| formula | theory | remark | result |
|---|---|---|---|
| Bi₂MoO₆(100) with a CsH(110) overlayer | r²SCAN+rVV10 with HSE06 band edges | - | valence band lineup (CsH measured from Bi₂MoO₆) 1.66 eV; conduction band lineup (CsH measured from Bi₂MoO₆) 1.84 eV |
| HgCdTe₂(112) [zincblende (110)] with an AgI(110) overlayer, lattice match 3 | r²SCAN+rVV10 | not checked against measurements | valence band lineup (AgI measured from HgCdTe₂) -0.16 eV; conduction band lineup (AgI measured from HgCdTe₂) 1.34 eV |
| Cmcm La3TaO7(001) on Pa-3 MgSe2(100) | r²SCAN+rVV10 with HSE06 band edges | - | valence band lineup (La₃TaO₇ measured from MgSe₂) -1.53 eV; conduction band lineup (La₃TaO₇ measured from MgSe₂) 0.73 eV |
| La₂Zr₂O₇(110) with a ZrSe₃(001) overlayer | r²SCAN+rVV10 with HSE06 band edges | - | valence band lineup (ZrSe₃ measured from La₂Zr₂O₇) 0.72 eV; conduction band lineup (ZrSe₃ measured from La₂Zr₂O₇) -3.88 eV |
| CdAs₂O₆(101̄0) with a SrNiF₆(101̄0) overlayer | r²SCAN+rVV10 with HSE06 band edges | - | valence band lineup (SrNiF₆ measured from CdAs₂O₆) -0.73 eV; conduction band lineup (SrNiF₆ measured from CdAs₂O₆) -1.11 eV |
| P42/mnm FeGa3(101) on P42/mnm TiO2(100) | r²SCAN+rVV10 with HSE06 band edges | - | valence band lineup (FeGa₃ measured from TiO₂) 2.34 eV; conduction band lineup (FeGa₃ measured from TiO₂) -0.11 eV |
| P42/mnm NiF2(110) on R-3 ZnPdF6(12-32) | r²SCAN+rVV10 with HSE06 band edges | - | valence band lineup (NiF₂ measured from ZnPdF₆) 1.42 eV; conduction band lineup (NiF₂ measured from ZnPdF₆) 3.50 eV |
| C-type Pr₂O₃(110) with an InSbS₃(001) overlayer | r²SCAN+rVV10 with HSE06 band edges | 4f levels left out | valence band lineup (InSbS₃ measured from Pr₂O₃) 0.57 eV; conduction band lineup (InSbS₃ measured from Pr₂O₃) -2.32 eV |
| ZnSnSb₂(110) with a MgTi₂O₅(001) overlayer | r²SCAN+rVV10 with HSE06 band edges | - | valence band lineup (MgTi₂O₅ measured from ZnSnSb₂) -3.66 eV; conduction band lineup (MgTi₂O₅ measured from ZnSnSb₂) 0.43 eV |
| Ba₃As₁₄(010) with an AlF₃(112̄0) overlayer | r²SCAN+rVV10 with HSE06 band edges | - | valence band lineup (AlF₃ measured from Ba₃As₁₄) -6.78 eV; conduction band lineup (AlF₃ measured from Ba₃As₁₄) 2.21 eV |
| InGaAs₂(100) [zincblende (110)] with a RbLaSe₂(101̄1) overlayer | r²SCAN+rVV10 with HSE06 band edges | - | valence band lineup (RbLaSe₂ measured from InGaAs₂) -1.11 eV; conduction band lineup (RbLaSe₂ measured from InGaAs₂) 1.20 eV |
| I-42d AgInSe2(110) on I-42d CuAlTe2(110) | HSE06 | not checked against measurements | valence band lineup (AgInSe₂ measured from CuAlTe₂) -0.63 eV; conduction band lineup (AgInSe₂ measured from CuAlTe₂) -1.85 eV |